DFT results

Crystal & Space group & Case & Method & Remark & Highest zone-center phonon frequency [cm-1] \\
\hline
Eu2FeH6 & Fm-3m & -1% biaxial strain parallel to (001) & GGA-PBEsol & without LO-TO splitting & 1602 \\